Simulation summary

Compound, Symmetry, Theory, Result
cubic CuPd3Mg4, "Im-3m, No. 229", DFT (r2SCAN), width of the hyperbolic range of photon energy 0.00 eV; chroma C* 12; lightness L* 84; redness a* 9; yellowness b* 8; least plasma energy over polarisations 6.61 eV
α-PbO2, Pbcn, r2SCAN+rVV10, width of the hyperbolic range of photon energy 0.00 eV; chroma C* 0.0; lightness L* 53; redness a* 0.00; yellowness b* 0.0; share of sunlight that a flat surface absorbs 78 %
tetragonal HgMg2, "I4/mmm, No. 139", DFT (r2SCAN), width of the hyperbolic range of photon energy 0.11 eV; chroma C* 1; lightness L* 93; redness a* 0.00; yellowness b* -1; least plasma energy over polarisations 3.38 eV
C49 HfSi2, -, DFT (r2SCAN), width of the hyperbolic range of photon energy 0.00 eV; chroma C* 1; lightness L* 78; redness a* -1; yellowness b* 1; least plasma energy over polarisations 2.69 eV
Lu5Zr2TiN8, P-3m1, DFT (r2SCAN), width of the hyperbolic range of photon energy 0.00 eV; chroma C* 12; lightness L* 61; redness a* 9; yellowness b* 7; least plasma energy over polarisations 3.04 eV
cubic Mo6O3Br8, "Pm-3m, No. 221", DFT (r2SCAN), width of the hyperbolic range of photon energy 0.00 eV; chroma C* 12; lightness L* 61; redness a* -5; yellowness b* -11; least plasma energy over polarisations 1.18 eV
Hf2Ta2CN3, R-3m, DFT (r2SCAN), width of the hyperbolic range of photon energy 0.28 eV; chroma C* 12; lightness L* 92; redness a* -1; yellowness b* 12; least plasma energy over polarisations 3.75 eV
tetragonal PdMgSrNa7, "P4mm, No. 99", DFT (r2SCAN), width of the hyperbolic range of photon energy 0.00 eV; chroma C* 7; lightness L* 93; redness a* -2; yellowness b* 6; least plasma energy over polarisations 4.50 eV
orthorhombic Sc4Si7, "Fmm2, No. 42", DFT (r2SCAN), width of the hyperbolic range of photon energy 0.00 eV; chroma C* 2; lightness L* 81; redness a* 0.00; yellowness b* 2; least plasma energy over polarisations 2.28 eV
orthorhombic Ir3RuO8, "Immm, No. 71", DFT (r2SCAN), width of the hyperbolic range of photon energy 0.00 eV; chroma C* 22; lightness L* 52; redness a* 21; yellowness b* 7; least plasma energy over polarisations 2.59 eV
Cu9Al3Ge, P-42m, DFT (r2SCAN), width of the hyperbolic range of photon energy 0.00 eV; chroma C* 2; lightness L* 84; redness a* 1; yellowness b* 1; least plasma energy over polarisations 3.05 eV
rhombohedral ZrCaSe2, "R-3m, No. 166", DFT (r2SCAN), width of the hyperbolic range of photon energy 0.76 eV; chroma C* 26; lightness L* 71; redness a* 0.00; yellowness b* 26; least plasma energy over polarisations 2.51 eV
Heusler SnPd2Tm, -, DFT (r2SCAN), width of the hyperbolic range of photon energy 0.00 eV; chroma C* 28; lightness L* 80; redness a* -8; yellowness b* 27; least plasma energy over polarisations 4.76 eV
CaNd3Sc4Te8, P-3m1, DFT (r2SCAN), width of the hyperbolic range of photon energy 0.00 eV; chroma C* 9; lightness L* 50; redness a* 3; yellowness b* -9; least plasma energy over polarisations 2.11 eV
monoclinic Ta3Hf2ScC6, "C2/m, No. 12", DFT (r2SCAN), width of the hyperbolic range of photon energy 0.00 eV; chroma C* 8; lightness L* 64; redness a* -4; yellowness b* -7; least plasma energy over polarisations 5.63 eV
cubic Au3PdNa4, "Im-3m, No. 229", DFT (r2SCAN), width of the hyperbolic range of photon energy 0.00 eV; chroma C* 6; lightness L* 83; redness a* -3; yellowness b* 6; least plasma energy over polarisations 4.89 eV
tetragonal BiSnLaLi, "P4/nmm, No. 129", r2SCAN+rVV10, width of the hyperbolic range of photon energy 0.00 eV; chroma C* 5; lightness L* 68; redness a* -4; yellowness b* -3; least plasma energy over polarisations 1.54 eV
orthorhombic In2GeTe3, "Immm, No. 71", DFT (r2SCAN), width of the hyperbolic range of photon energy 0.00 eV; chroma C* 3; lightness L* 83; redness a* -3; yellowness b* 1; least plasma energy over polarisations 4.39 eV
D022 Al3Hf, "I4/mmm, No. 139", DFT (r2SCAN), width of the hyperbolic range of photon energy 0.00 eV; chroma C* 5; lightness L* 78; redness a* -3; yellowness b* -4; least plasma energy over polarisations 4.74 eV
orthorhombic Sc2Te, "Pnma, No. 62", DFT (r2SCAN), width of the hyperbolic range of photon energy 0.00 eV; chroma C* 8; lightness L* 69; redness a* 2; yellowness b* 8; least plasma energy over polarisations 1.10 eV
ε-Ti2N, "P42/mnm, No. 136", DFT (r2SCAN), width of the hyperbolic range of photon energy 0.00 eV; chroma C* 4; lightness L* 76; redness a* -2; yellowness b* 2; least plasma energy over polarisations 3.14 eV
La8BiSe7, Fm-3m, DFT (r2SCAN), width of the hyperbolic range of photon energy 0.00 eV; chroma C* 8; lightness L* 53; redness a* -7; yellowness b* -3; least plasma energy over polarisations 3.04 eV
cubic CuLi, "Pm-3m, No. 221", DFT (r2SCAN), width of the hyperbolic range of photon energy 0.00 eV; chroma C* 10; lightness L* 92; redness a* 1; yellowness b* 10; least plasma energy over polarisations 7.94 eV
tetragonal InNi2Ca5, "I4/mcm, No. 140", DFT (r2SCAN), width of the hyperbolic range of photon energy 0.00 eV; chroma C* 3; lightness L* 79; redness a* 3; yellowness b* -1; least plasma energy over polarisations 1.74 eV
orthorhombic AlZr3N, "Cmcm, No. 63", DFT (r2SCAN), width of the hyperbolic range of photon energy 0.00 eV; chroma C* 4; lightness L* 75; redness a* -1; yellowness b* 4; least plasma energy over polarisations 1.83 eV
monoclinic Pt2LaCa7, "C2, No. 5", DFT (r2SCAN), width of the hyperbolic range of photon energy 0.00 eV; chroma C* 6; lightness L* 83; redness a* 1; yellowness b* 6; least plasma energy over polarisations 1.85 eV
trigonal Bi9InSb2, "P-3m1, No. 164", r2SCAN+rVV10, width of the hyperbolic range of photon energy 0.00 eV; chroma C* 0.0; lightness L* 98; redness a* 0.00; yellowness b* 0.0; least plasma energy over polarisations 6.91 eV
orthorhombic TiLaO3, -, DFT (r2SCAN), width of the hyperbolic range of photon energy 0.00 eV; chroma C* 12; lightness L* 44; redness a* 3; yellowness b* 11; share of sunlight that a flat surface absorbs 75 %
Cu3Ge15O26, Cm, DFT (r2SCAN), width of the hyperbolic range of photon energy 0.34 eV; chroma C* 11; lightness L* 51; redness a* 0.00; yellowness b* 11; least plasma energy over polarisations 0.62 eV
tetragonal Al20Si4P15, "I-4m2, No. 119", DFT (r2SCAN), width of the hyperbolic range of photon energy 0.33 eV; chroma C* 5; lightness L* 62; redness a* -3; yellowness b* -4; least plasma energy over polarisations 0.00 eV
CsCl-type HgLi, -, r2SCAN+rVV10, width of the hyperbolic range of photon energy 0.00 eV; chroma C* 3; lightness L* 90; redness a* 1; yellowness b* -3; least plasma energy over polarisations 8.53 eV
Li3BC2, P-3m1, DFT (r2SCAN), width of the hyperbolic range of photon energy 0.94 eV; chroma C* 32; lightness L* 80; redness a* -11; yellowness b* 30; least plasma energy over polarisations 2.17 eV